r2SCAN+rVV10 run on InGa3Se3S (P3m1), Cd substituting for In, under +2% of biaxial strain in the (0001) plane (on the ordered crystal's own axes), 1 in 4 (remark: doubtful: it includes the strain energy of another functional's geometry) finished: substitutional energy = 1.10 eV
DFT (LDA) run on YFe2Si2 (No. 139), In_Si, 1 in 10 (remark: doubtful: it includes the strain energy of another functional's geometry) finished: substitutional energy = 2.94 eV